Calculated properties

With DFT (r2SCAN), we obtain for an added fluorine atom in amorphous Ru$_{50}$Ta$_{50}$ (most stable position in a single cell, tantalum neighbors at 2.09, 2.20, 2.30 and 2.42 Å) (remark: a learned potential made the glass) a Bader atomic charge q(F) of -0.85 e, an estimated fluorine partial volume v_F of 7.1 Å³ and a largest displacement of any host atom (here Ta) of 0.40 Å.
Calculations on an F atom (bonded to Xe) of intact adsorbed XeF2 on amorphous Al2O3 with 7.2 F per nm² (coverage 0.90 per nm²) with r2SCAN on r2SCAN+rVV10 geometries (remark: one small patch, and a learned potential made the glass; the surface is metastable, as it has a lower form; at best metastable, as a reacted form is lower; less sure, as electrons probably drifted into a level that the hole pulls down) yield a Bader charge of F with the core hole (hole charge included) of 0.06 e and an adsorbate Bader electron gain in the core-hole state (overstates charge transfer) of 0.48.
Calculations on an F atom (bonded to Si of the surface; one of 2 alike) of reacted SF6 (split into F4S (with no bond to the surface) and 2 × F (on Si)) on Si$_{0.5}$Ge$_{0.5}$(100)-(2×1):H with one H per dimer atom (surface concentration Γ = 0.82 nm⁻²) with r2SCAN on r2SCAN+rVV10 geometries (remark: one random arrangement of the alloy; other products may be lower) yield an initial-state Bader charge of F (no core hole) of -0.87 e, a Bader charge of F with the core hole (hole charge included) of -0.07 e and an adsorbate Bader electron gain in the core-hole state (overstates charge transfer) of 0.17.
With r2SCAN on r2SCAN+rVV10 geometries, we obtain for an F atom (bonded to Al and Ni of the surface; one of 2 alike) of reacted SF4 (split into S (on Al and Ni), 2 × F (on Al and Ni) and 2 × F (on Al)) on bare (110) face of NiAl (surface concentration Γ = 1.08 nm⁻²) (remark: other products may be lower) an initial-state Bader charge of F (no core hole) of -0.84 e, a Bader charge of F with the core hole (hole charge included) of -0.09 e and an adsorbate Bader electron gain in the core-hole state (overstates charge transfer) of 0.35.
With r2SCAN on r2SCAN+rVV10 geometries, we obtain for an F atom (in F3S; bonded to S; F-S 1.69 Å) of reacted SF4 (split into F3S (on Ru) and F (on Ru)) on uncovered (0001) face of ruthenium (surface concentration Γ = 0.99 nm⁻²) (remark: other products may be lower) an initial-state Bader charge of F (no core hole) of -0.62 e, a Bader charge of F with the core hole (hole charge included) of 0.01 e and an adsorbate Bader electron gain in the core-hole state (overstates charge transfer) of 0.71.
Calculations on the $\mathrm{F_{O}}$-$\mathrm{Hf_{Si}}$ complex in low quartz (silica) (charge +1, atom: F with 1 Si at 1.59 Å, part of the defect) with DFT (r2SCAN) yield a ground-state partial charge on fluorine from Bader analysis of -0.84 e.
Calculations on an F atom (bonded to S, and to Rh of the surface; one of 2 alike) of intact adsorbed SF4 on bare Rh(111) (coverage 1.01 per nm²) with r2SCAN on r2SCAN+rVV10 geometries yield an initial-state Bader charge of F (no core hole) of -0.61 e, a Bader charge of F with the core hole (hole charge included) of -0.01 e and an adsorbate Bader electron gain in the core-hole state (overstates charge transfer) of 0.59.
Calculations on $\mathrm{F_{i}}$ in silver in Fm$\bar{3}$m, No. 225 (lowest-energy site, F coordinated by 6 Ag) with DFT (r2SCAN) yield a q$_{Bader}$(F) of -0.76 e and a volume of the F atom's Bader basin of 9.3 Å³.